{"formula": "Y2Ce4O11", "sg": "P-4m2, no. 115", "xc": "DFT (r2SCAN)", "m_e* (∥ ab) [mₑ]": 9.5}
{"formula": "PtSr2P", "sg": "P2_1/m, no. 11", "xc": "r2SCAN+rVV10", "lightness in the CIE L*a*b* color space": 71, "a* coordinate in CIELAB color space": -2, "b* (CIELAB color)": 10, "metric chroma C*_ab": 11}
{"formula": "Zn5IrTi6", "sg": "Cmmm, no. 65", "xc": "DFT (r2SCAN)", "ΔE_f [eV atom⁻¹]": -0.35}
{"formula": "Al2La5Te2", "sg": "Cmce, no. 64", "xc": "r2SCAN+rVV10", "elastic tensor component C44 [GPa]": 27.0, "elastic tensor component C55 [GPa]": 25.2, "elastic tensor component C66 [GPa]": 12.9}
{"formula": "Bi2RhSr6", "sg": "P-62m, no. 189", "xc": "r2SCAN+rVV10", "atomic volume [Å3/atom]": 35.8}
{"formula": "KBaInF6", "sg": "P-31c", "xc": "DFT (r2SCAN)", "electron effective mass m_n* (density of states) [mₑ]": 0.61, "effective density of states in the conduction band at room temperature [per cm³]": 1.2e+19, "CB1–CB2 separation [eV]": 1.36, "effective mass (holes) [mₑ]": 9.7, "hole DOS effective mass [mₑ]": 23, "effective valence band density of states (300 K) [per cm³]": 2.8e+21}
{"formula": "IrBa2N", "sg": "I-42d, no. 122", "xc": "r2SCAN+rVV10", "unscreened Drude plasma frequency ħω_p [eV]": 3.42, "smallest eigenvalue of the unscreened plasma frequency tensor [eV]": 1.75, "ħω of the lowest plasmon [eV]": 10.10, "LSPR quality factor −ε′/ε″ (λ = 633 nm)": 0.06, "solar-weighted absorptance of an optically thick sample [%]": 53, "visible transmittance T_vis at a film thickness of 10 nm [%]": 49}
{"formula": "Ga2ZnMg3Y2Gd", "sg": "Amm2, no. 38", "xc": "DFT (r2SCAN)", "Gd 5d partial density of states at the Fermi level per eV per Gd atom": 0.62, "Gd 4f partial density of states at the Fermi level per eV per Gd atom": 0.029, "Y 4d partial density of states at the Fermi level per eV per Y atom": 0.59, "Zn 3d partial density of states at the Fermi level per eV per Zn atom": 0.004, "Ga 4s partial density of states at the Fermi level per eV per Ga atom": 0.006, "Ga 4p partial density of states at the Fermi level per eV per Ga atom": 0.41}